According to transition-state theory on optB88-vdW//r2SCAN+rVV10, the reaction O-H* + Hf(NMe2)4 → O-Hf(NMe2)3* + HNMe2 (Hf(NMe2)4 = tetrakis(dimethylamido)hafnium) at a full inhibitor layer of HCOOH (bound by HCOOH + OH* → CHO2* + H2O; 4.1 per nm²), less one molecule per cell, on amorphous SiO₂ with 4.1×10¹⁴ OH/cm² (1.45 nm² cell, gas at 10 Pa) (remark: not checked against measurements; from a constrained structure, not a true saddle; one patch of a glass that a learned potential made; the slab has a lower form; with estimated vibrations) has a common logarithm of the net per-site reaction rate in s⁻¹ at 150 °C, competition from other reactions ignored of 4.1, a common logarithm of the net per-site reaction rate in s⁻¹ at 250 °C, competition from other reactions ignored of 4.1 and a common logarithm of the net per-site reaction rate in s⁻¹ at 350 °C, competition from other reactions ignored of 3.5.
According to transition-state theory on rev-vdW-DF2//r2SCAN+rVV10, the reaction [C4H10N]* + HfCl4 → Cl* + [C4H10N]HfCl3 at a full inhibitor layer of butylamine (bound by BuNH2 + OH* → C4H10N* + H2O; 4.2 per nm²), less one molecule per cell, on amorphous HfO2 with 6.7 OH per nm² (1.19 nm² cell, gas at 10 Pa) (remark: not checked against measurements; from a constrained structure, not a true saddle; in the adsorbed product the ligand only bridges to the surface; one patch of a glass that a learned potential made; the constraint may raise the top; the products lie above the transition state; with estimated vibrations) has a common logarithm of the net per-site reaction rate in s⁻¹ at 150 °C, competition from other reactions ignored of 1.3, a common logarithm of the net per-site reaction rate in s⁻¹ at 250 °C, competition from other reactions ignored of 3.5 and a common logarithm of the net per-site reaction rate in s⁻¹ at 350 °C, competition from other reactions ignored of 4.0.
According to transition-state theory on optB88-vdW//r2SCAN+rVV10, the reaction MoOCl4 → MoOCl3* + Cl* at a full inhibitor layer of bis(dimethylamino)dimethylsilane (bound by SiMe2(NMe2)2 → SiC4H12N* + C2H6N*; 1.3 per nm²), less one molecule per cell, on bare W(110) (1.48 nm² cell, gas at 10 Pa) (remark: not checked against measurements; an upper limit; its electronic state is in doubt; with estimated vibrations) has a common logarithm of the net per-site reaction rate in s⁻¹ at 250 °C, competition from other reactions ignored of 4.2, a common logarithm of the net per-site reaction rate in s⁻¹ at 400 °C, competition from other reactions ignored of 4.1 and a common logarithm of the net per-site reaction rate in s⁻¹ at 550 °C, competition from other reactions ignored of 4.1.
According to transition-state theory on optB88-vdW//r2SCAN+rVV10, the reaction N-H* + Ru(EtCp)2 → N-Ru(EtCp)* + EtCpH (Ru(EtCp)2 = bis(ethylcyclopentadienyl)ruthenium) at a full inhibitor layer of benzoic acid (bound by PhCOOH + NH2* → C7H5O2* + NH3; 4.3 per nm²), less one molecule per cell, on amorphous Si₃N₄ with surface densities of 4.3 NH₂ and 4.3 NH per nm² (1.16 nm² cell, gas at 10 Pa) (remark: not checked against measurements; from a constrained structure, not a true saddle; its edge-sharing tetrahedra may be unusually reactive; one patch of a glass that a learned potential made; the final products' energy is unknown; the slab has a lower form; with estimated vibrations) has a common logarithm of the net per-site reaction rate in s⁻¹ at 150 °C, competition from other reactions ignored of -52.5, a common logarithm of the net per-site reaction rate in s⁻¹ at 250 °C, competition from other reactions ignored of -42.8 and a common logarithm of the net per-site reaction rate in s⁻¹ at 350 °C, competition from other reactions ignored of -36.1.